compound	space group	functional	remark	formation energy [eV per atom]
Hf-Fe-Ni compound HfFe₂Ni₃	Imm2	r2SCAN	-	-0.19
SrCuP	P-6m2	HSE06	doubtful: it includes the strain energy of another functional's geometry	-0.90